Computed values

Crystal; Case; Functional; Remark; Result
In-Ga-O in the amorphous phase (In:Ga at. ratio 1:5); "Ga atom (bonded to 4 O; 3.79 Å from the defect) at an O vacancy (charge +2; the missing O was bonded to 3 Ga; nearest metals Ga at 1.8 Å, Ga at 2.0 Å, Ga at 2.3 Å, Ga at 2.5 Å and Ga at 3.2 Å)"; r²SCAN; "such values missed their lab check; a learned potential made the glass; includes a lasting rearrangement of the glass"; "quadrupole coupling C_Q of ⁷¹Ga 14.7 MHz; field-gradient asymmetry η 0.75"
amorphous In-Ga oxide (In:Ga = 3:1); Ga atom (bonded to 4 O at 1.82 to 1.88 Å), defect-free, quenched sample 6; r²SCAN; "such values missed their lab check; a learned potential made the glass"; "quadrupole coupling C_Q of ⁷¹Ga 11.8 MHz; field-gradient asymmetry η 0.82"
Ga-Zn-O in the amorphous phase (Ga:Zn at. ratio 1:5); "Ga atom (bonded to 4 O; 2.92 Å from the defect) at interstitial H (charge -1; as a hydroxyl; nearest metals Zn at 2.3 Å, Zn at 2.3 Å, Zn at 2.4 Å, Zn at 2.6 Å and Zn at 2.9 Å)"; r²SCAN; "such values missed their lab check; a learned potential made the glass; it may ionize in a larger cell; metals trap two of the electrons, and in HSE06 such forms are almost never as stable as charge +1; includes a lasting rearrangement of the glass"; "quadrupole coupling C_Q of ⁷¹Ga 13.5 MHz; field-gradient asymmetry η 0.32"
Ga-Zn-O in the amorphous phase (Ga:Zn at. ratio 2:1); "Ga atom (with a share of the trapped electrons; neighbours O at 1.88, 1.94, 2.11 and 2.24 Å; nearest metal Ga at 2.46 Å; 1.87 Å from the defect) at an O vacancy (charge 0; the missing O was bonded to 3 Ga; nearest metals Ga at 1.5 Å, Ga at 1.9 Å, Ga at 2.2 Å, Ga at 3.1 Å and Zn at 3.4 Å)"; r²SCAN; "such values missed their lab check; a learned potential made the glass; includes a lasting rearrangement of the glass"; "quadrupole coupling C_Q of ⁷¹Ga 23.0 MHz; field-gradient asymmetry η 0.65"
In-Ga-O in the amorphous phase (In:Ga at. ratio 1:2); "Ga atom (bonded to 4 O; 3.75 Å from the defect) at interstitial H (charge +1; as a hydroxyl; nearest metals Ga at 2.5 Å, In at 2.6 Å, Ga at 2.7 Å, Ga at 2.8 Å and In at 3.2 Å)"; HSE06 on r²SCAN geometries; "such values missed their lab check; a learned potential made the glass"; quadrupole coupling C_Q of ⁷¹Ga 12.7 MHz
amorphous In-Ga-Zn oxide (In:Ga:Zn = 2:3:1); "Ga atom (bonded to 4 O; to 5 O without the defect; 2.45 Å from the defect) at an O vacancy holding one H (charge +1; as H on metal; the missing O was bonded to 1 In, 1 Ga and 1 Zn; nearest metals In at 1.7 Å, Zn at 2.1 Å, Ga at 2.4 Å, In at 3.2 Å and In at 3.4 Å)"; HSE06 on r²SCAN geometries; "such values missed their lab check; a learned potential made the glass; includes a lasting rearrangement of the glass"; quadrupole coupling C_Q of ⁷¹Ga 14.1 MHz
amorphous In-Ga-Zn-O (In:Ga:Zn = 1:4:1); "Ga atom (neighbours O at 1.82, 1.83, 1.85 and 1.88 Å; nearest metal Zn at 2.76 Å; 3.68 Å from the defect) at interstitial H (charge +1; as a hydroxyl; nearest metals Ga at 2.4 Å, Ga at 2.4 Å, Zn at 2.4 Å, Ga at 2.8 Å and Zn at 3.1 Å)"; r²SCAN; "such values missed their lab check; a learned potential made the glass"; "quadrupole coupling C_Q of ⁷¹Ga 13.4 MHz; field-gradient asymmetry η 0.81"
amorphous In-Ga-Zn-O (In:Ga:Zn = 1:3:2); Ga atom (bonded to 5 O at 1.87 to 2.07 Å), melt-quench model no. 8, without defects; HSE06 on r²SCAN geometries; "such values missed their lab check; a learned potential made the glass"; quadrupole coupling C_Q of ⁷¹Ga 11.8 MHz
Ga-Zn-O in the amorphous phase (Ga:Zn at. ratio 1:1); Ga atom (bonded to 4 O at 1.79 to 1.86 Å), melt-quench model no. 6, without defects; HSE06 on r²SCAN geometries; "such values missed their lab check; a learned potential made the glass"; quadrupole coupling C_Q of ⁷¹Ga -11.9 MHz
amorphous In-Ga-Zn-O (In:Ga:Zn = 3:2:1); Ga atom (bonded to 4 O at 1.82 to 1.89 Å) (the higher in coupling of 2 such), melt-quench model no. 7, without defects; HSE06 on r²SCAN geometries; "such values missed their lab check; a learned potential made the glass"; quadrupole coupling C_Q of ⁷¹Ga 19.5 MHz
amorphous In-Ga oxide (In:Ga = 2:1); Ga atom (bonded to 5 O at 1.90 to 2.00 Å), defect-free, quenched sample 7; HSE06 on r²SCAN geometries; "such values missed their lab check; a learned potential made the glass"; quadrupole coupling C_Q of ⁷¹Ga 10.6 MHz
Ga-Zn-O in the amorphous phase (Ga:Zn at. ratio 5:1); "Ga atom (bonded to 6 O; 3.41 Å from the defect) at an O vacancy holding two H (charge 0; as two H on metals; the missing O was bonded to 3 Ga; nearest metals Ga at 1.7 Å, Ga at 1.9 Å, Ga at 2.3 Å, Ga at 3.3 Å and Ga at 3.4 Å)"; LAK on r²SCAN geometries; "such values missed their lab check; a learned potential made the glass"; quadrupole coupling C_Q of ⁷¹Ga 27.0 MHz
amorphous Ga2O3; "Ga atom (bonded to 5 O; 3.64 Å from the defect) at interstitial H (charge -1; as a hydroxyl; nearest metals Ga at 2.4 Å, Ga at 2.6 Å, Ga at 3.0 Å, Ga at 3.4 Å and Ga at 3.4 Å)"; LAK on r²SCAN geometries; "such values missed their lab check; a learned potential made the glass; metals trap two of the electrons; includes a lasting rearrangement of the glass"; quadrupole coupling C_Q of ⁷¹Ga -9.7 MHz
amorphous In-Ga-Zn-O (In:Ga:Zn = 1:1:4); "Ga atom (bonded to 4 O; 3.96 Å from the defect) at an O vacancy with one H 3.0 Å away (charge -1; as H on metal; the missing O was bonded to 1 In and 2 Zn; the metals nearest to the vacant site are In at 1.5 Å, Zn at 1.7 Å, Zn at 2.6 Å, Ga at 3.1 Å and Zn at 3.1 Å)"; HSE06 on r²SCAN geometries; "such values missed their lab check; a learned potential made the glass; metals trap two of the electrons, and in HSE06 such forms are almost never as stable as charge +1"; quadrupole coupling C_Q of ⁷¹Ga 21.9 MHz
amorphous In-Ga-Zn oxide (In:Ga:Zn = 1:3:6); "Ga atom (bonded to 4 O; 3.20 Å from the defect) at an O vacancy holding two H (charge +2; as one H on metal and a hydroxyl; the missing O was bonded to 4 Zn; nearest metals Zn at 1.8 Å, Zn at 2.1 Å, Zn at 2.7 Å, Zn at 2.9 Å and Ga at 3.5 Å)"; LAK on r²SCAN geometries; "such values missed their lab check; a learned potential made the glass"; quadrupole coupling C_Q of ⁷¹Ga -15.8 MHz
amorphous In-Ga-Zn-O (In:Ga:Zn = 3:1:1); "Ga atom (bonded to 4 O; 3.13 Å from the defect) at interstitial H (charge -1; as a hydroxyl; nearest metals Ga at 2.4 Å, Zn at 2.5 Å, In at 2.6 Å, In at 2.8 Å and In at 2.9 Å)"; r²SCAN; "such values missed their lab check; a learned potential made the glass; it may ionize in a larger cell; metals trap two of the electrons, and in HSE06 such forms are almost never as stable as charge +1; includes a lasting rearrangement of the glass"; "quadrupole coupling C_Q of ⁷¹Ga -12.4 MHz; field-gradient asymmetry η 0.56"
In-Ga-O in the amorphous phase (In:Ga at. ratio 1:1); "Ga atom (neighbours O at 1.85, 1.86, 2.04 and 2.12 Å; H at 1.67 Å; nearest metal Ga at 3.10 Å; 1.67 Å from the defect) at an O vacancy holding two H (charge +2; as one H on metal and a hydroxyl; the missing O was bonded to 2 In and 2 Ga; nearest metals Ga at 2.0 Å, In at 2.3 Å, Ga at 2.3 Å, In at 3.0 Å and In at 3.3 Å)"; HSE06 on r²SCAN geometries; "such values missed their lab check; a learned potential made the glass; the sign means little, as η is near 1"; "quadrupole coupling C_Q of ⁷¹Ga 26.6 MHz; field-gradient asymmetry η 0.93"